Q: What does DFT (r2SCAN) give for Co3 Fe2 Mn1 (space group P4/mmm)?
A: The volume is 11.5 Å³ per atom.

Q: What does DFT (r2SCAN) give for Al1 Cu2 Ti1 (space group Fm$\bar{3}$m)?
A: The density is 6.27 g/cm³, the energy above competing phases is -21 meV/atom, the cohesive energy is 4.35 eV/atom and the states at Fermi level is 0.40 per eV per atom.